[r2SCAN+D3(BJ)] Sc₄ZrZn₅ intermetallic (P4/mmm): cell volume per atom = 18 Å³ per atom
[DFT (PBEsol)] NaBrF2 (R-3m), -2.4% biaxial strain in the (0001) plane: 50th-percentile optical transition energy = 7.849 eV, total energy per atom referenced to zero strain = 3.632 meV atom⁻¹, avg. in-plane stress (+ = tension) = -1.070 GPa
[DFT (PBEsol)] Ti₃Sn intermetallic (Pm3̄m), shear strain of +2.25% between the [110] and [001] directions: calculated E_gap = 0.0 eV
[SCAN] Cd₃Be₂Se₂Te₃ (R3m): average electron effective mass = 0.13 mₑ
[r2SCAN meta-GGA] niobium tantalum vanadium nitride (Nb₃TaVN₅) (Cm), (001) in-plane biaxial strain of +2%, no out-of-plane cell relaxation: avg. NN distance rNN = 2.186 Å, d_min(Nb–first shell) = 2.127 Å, maximum distance from Nb to its first-shell neighbors = 2.259 Å
[LAK] CdAgNaSeS (P3m1), under uniaxial strain of +3% in the [11̄00] direction: calculated E_gap = 0.4 eV
[MACE-MPA-0 (machine-learned potential)] copper bismuth oxide (CuBiO₂) (P6₃/mmc): cell volume per atom = 17 Å³ per atom
[rev-vdW-DF2] Ga₂AuSb₃As₆ (P3m1): density of states within about 0.4 eV of the Fermi energy = 0.358 states/eV per atom
[r2SCAN meta-GGA] barium nickel oxide (Ba₂Ni₃O₈) (C2/m): average electron effective mass = 2.02 mₑ
[DFT-LDA] TaW₄Mo₄ intermetallic (I4/mmm): ΔEf = -0.1 eV/atom
[Stillinger-Weber (force field)] HgCd₅S₅Te (P3m1): cell volume per atom = 26 Å³ per atom
[DFT (PBEsol)] platinum lead phosphide (Pt₅PbP) (P4/mmm): cell volume per atom = 16 Å³ per atom
[Stillinger-Weber (force field)] ZnCd₂Se₂Te (P3m1) (remark: without LO-TO splitting): highest optical phonon frequency at Γ = 298 1/cm
[DFT (PBEsol)] calcium palladium silicide (CaPdSi₃) (Cmmm): min. optical phonon freq. at Γ (imag. as negative) = -125.4 1/cm
[SevenNet-0 (machine-learned potential)] zinc copper selenide (Zn₃CuSe₄) (P4̄3m): cell volume per atom = 23 Å³ per atom
[DFT (PBEsol)] silver aluminum titanium selenide (AgAlTiSe₄) (I4̄): average electron effective mass = 0.90 mₑ
[MS1] CoCu3C6N6 (P-31m), on the lattice of CoAg3C6N6: average electron effective mass = 2.57 mₑ
[DFT (PBEsol)] TaCo₈ intermetallic (I4/mmm): net magnetization = 1.1 μB per atom
[DFT (PBEsol)] FeBi₂ intermetallic (I4/mcm), 90-degree spiral spin configuration: avg. NN distance rNN = 2.889 Å
[DFT (PBEsol)] sodium manganese tin selenide (Na₂MnSnSe₄) (I4̄), under uniaxial strain of +2.4% in the [001] direction: maximum spin magnetic moment on a single atom = 4.105 μ_B, total energy per atom referenced to zero strain = 0.121 meV atom⁻¹, σ_uniaxial (tensile > 0) = 0.086 GPa
[DFT (PBEsol)] CrRhGa intermetallic (P3m1) (remark: doubtful): min. optical phonon freq. at Γ (imag. as negative) = 117.6 1/cm
[DFT-LDA] Sn₃Pb₃S₂Te₄ (P4mm): cell volume per atom = 30 Å³ per atom
[GFN1-xTB (tight binding)] In8P7As (Fmm2): min. optical phonon freq. at Γ (imag. as negative) = 45.41 1/cm
[DFT-LDA] Ti₄ZnRh intermetallic (P4/nmm), under uniaxial strain of +1.5% in the [110] direction: density of states within about 0.4 eV of the Fermi energy = 0.783 states/eV per atom